DFT results

Task: estimate the r2SCAN+rVV10 on r2SCAN geometries result for cleavage through a sheet of interstitial H in the (100) plane of Ir [Fm-3m] (13.54 H per nm² or 1 per primitive cell of the plane, neutral cell, cut between atomic planes 1.92 Å apart) (remark: not checked against measurements).
Answer: change in the rigid work of separation per H atom (from the pure crystal's) -2.01 eV, peak traction (in rigid separation, estimated at r2SCAN's peak opening) 23.8 GPa and relative change in the peak traction (from the pure crystal's, estimated at r2SCAN's peak opening) -53.3 %